Computed values

formula, space group, system, theory, remark, Voronoi spin population of the atom [electrons]
diamond cubic Si, Fd-3m, "Pd_Si, charge -1, spin 1/2, about C1 symmetry, nucleus: Si with 4 Si at 2.35 to 2.36 Å, 6.0 Å from the atom with the most spin", DD-PBE0 on HSE06 geometries, not the lowest state that a search found; the ground state is unsure, 0.032